Calculated properties

According to DFT (PBEsol), cristobalite-like boron phosphate (under 4 GPa pressure) has a volume strain εV of -6.579 %.
At the GW (G0W0 from PBE) level, zincblende aluminum phosphide (biaxially strained by +1% in the (001) plane) shows a computed lowest direct bandgap of 4.012 eV. As measured, unstrained AlP (F-43m) has a smallest direct gap of 3.62 eV.
At the DFT (PBE) level, Li8TeO3 (space group Pm-3m) shows an electron band mass of 0.53 m_e.
According to DFT (PBEsol), SrWSe4 (space group I41/a) has a harmonic mean of the directional hole effective masses of 0.983 m_e.
At the PW91 level, cubic perovskite cesium calcium bromide shows a computed band gap of 4.46 eV.
At the PET-OMAD-S (machine-learned potential) level, HgZn3Se4 (space group P-43m) shows a transverse sound velocity vt of the polycrystalline aggregate of 1.974 km/s and a θD from elastic constants of 228.6 K.
According to HSE06@PBE, AlInPAs (space group P3m1) (biaxially strained by +1.5% in the (0001) plane) has a computed lowest direct bandgap of 1.853 eV.
At the r2SCANh level, Na2Te (space group Fm-3m) shows a computed lowest direct bandgap of 3.183 eV.